Q: What does harmonic transition-state theory on r²SCAN+rVV10//rev-vdW-DF2 give for the reaction Ru(CH2CHCHCH2)(PhEt)* + O* → Ru(cyclo[C(CHCH3)CHCHCHCHCH])(CH2CHCHCH2)* + OH* on Ru(0001) (PhEt: ethylbenzene) (remark: the same calculation in rev-vdW-DF2 missed its lab check on barriers; a bond is so stretched that an adsorbate may be little more than its pieces; the barrier may be too low, as DFT didn't follow the whole path; the barrier may be far too high, as the path may not begin at the reactant's lowest pose)?
A: The 200 °C forward rate constant per site at unit coverages, log10(k/s⁻¹) is -6.3, the 300 °C forward rate constant per site at unit coverages, log10(k/s⁻¹) is -3.0 and the 400 °C forward rate constant per site at unit coverages, log10(k/s⁻¹) is -0.7.

Q: What does harmonic transition-state theory on r²SCAN+rVV10//rev-vdW-DF2 give for the H-transfer step from adsorbed Rh(CH2CHCH2) to the Rh(100) surface, Rh(CH2CHCH2)* → Rh(CH2CHCH)* + H* (remark: the same calculation in rev-vdW-DF2 missed its lab check on barriers)?
A: The log10 k_f(200 °C) in s⁻¹ is 10.3, the log10 k_f(300 °C) in s⁻¹ is 10.8, the log10 k_f(400 °C) in s⁻¹ is 11.1 and the log10 of the site-normalized backward rate constant in s⁻¹ at unit coverages, 300 °C is 8.3.